formula & space group & system & method & calculated band gap [eV] \\
\hline
WCo4Al3 & I4/mmm & on the lattice of WRu4Al3 & PBEsol+SOC & 0.0 \\